DFT results

Compound & Space group & System & Method & Remark & Formation enthalpy [eV] \\
\hline
GaIn$_6$Ca & P4/mmm & neutral In vacancy (site 2 of 2), 32-atom supercell, referenced to the pure elements & PBEsol & - & 0.76 \\
Mg2Cd3Se2Te3 & Imm2 & neutral Te vacancy (next to 2 Cd and 2 Mg), 30-atom cell, from the pure elements & MS1 & doubtful: it includes the strain energy of another functional's geometry & 2.87 \\
SrAu2AgZn2 & P-3m1 & neutral Sr vacancy, 36-atom cell, from the pure elements & r2SCAN+D3(BJ)-ATM & doubtful: it includes the strain energy of another functional's geometry & 3.70 \\
In$_2$CdGeN$_4$ & I$\bar{4}$2m & neutral Cd self-interstitial, 32-atom supercell, referenced to the pure elements & HSE06 & doubtful: it includes the strain energy of another functional's geometry & 6.60 \\
FeNaCs$_2$Br$_6$ & I4/mmm & neutral Br vacancy, 30-atom supercell, referenced to the pure elements & PBEsol & not the ground state & 0.93 \\
AuPd$_6$Pt & P4/mmm & neutral Pd vacancy (next to 4 Au and 8 Pd), 32-atom supercell, referenced to the pure elements & PET-OMAD-S (machine-learned potential) & - & 1.24 \\
Nb3SiN & Cmcm & neutral B interstitial, 30-atom cell, from the pure elements & rMS-RPBEl & doubtful: it includes the strain energy of another functional's geometry & 2.05 \\
NiCo$_2$Fe$_4$Mn & I4/mmm & neutral Mn vacancy, 32-atom supercell, referenced to the pure elements & PET-OMat-S (machine-learned potential) & - & 1.07 \\
CoZr$_6$Se$_2$ & P31m & neutral interstitial H atom, 27-atom supercell, referenced to the pure elements & MACE-MPA-0 (machine-learned potential) & - & -0.44 \\
YbTlS$_2$ & R$\bar{3}$m & neutral S vacancy, 28-atom supercell, referenced to the pure elements & PET-OMat-S (machine-learned potential) & doubtful: it relaxed to a cell whose proportions differ from the given one's by over 8% & 3.72 \\
Ga$_2$ZnSr$_2$ & C2/m & neutral Ga vacancy (9-fold site), 30-atom supercell, referenced to the pure elements & r²SCAN & - & 1.24 \\
Ru$_3$NbSi$_2$ & P4/mmm & neutral antisite Ru on the Si sublattice, 24-atom supercell, referenced to the pure elements & PBEsol & - & 2.79 \\